Computed values

| compound | symmetry | case | method | remark | result |
|---|---|---|---|---|---|
| H-passivated Si(111) (one H per top-layer Si) after substitution of F for H at 0.9 nm⁻² | - | recoil ejection of SiF from the surface, whole SiF group kicked along the outward surface normal, 3 Si–Si bonds to the surface, group's Si atom 1.63 Å below the topmost atom, 1.15 nm² cell, 0 K | r2SCAN meta-GGA | on a coarse k-mesh that may miss the band edges | calculated pre-kick E_gap of the slab 1.45 eV |
| CdTe | F-43m | (111) surface, 18.9 Å slab, with a stepped cut in a cell of 9.27 × 9.27 Å at 60° | r2SCAN meta-GGA | may depend on the slab's thickness; on a k-mesh that may miss the band edges | calculated slab band gap including surface states 0.61 eV |
| α-quartz SiO2(0001) with 9.7 F per nm² | - | recoil ejection of SiF2 from the surface, kick along the outward normal to the group SiF2 as a whole, which has 2 Si-O bonds to the surface and whose Si lies 1.29 Å below the highest atom, 1.44 nm² cell at 0 K | r2SCAN meta-GGA | on a coarse k-mesh that may miss the band edges | calculated pre-kick E_gap of the slab 6.63 eV |
| Ge(111) surface with every top-layer atom capped by a single H | - | recoil ejection of GeH from the surface, whole GeH group kicked along the outward surface normal, 3 Ge–Ge bonds to the surface, group's Ge atom 1.55 Å below the topmost atom, 1.25 nm² cell, 0 K | r2SCAN meta-GGA | on a coarse k-mesh that may miss the band edges | calculated pre-kick E_gap of the slab 1.52 eV |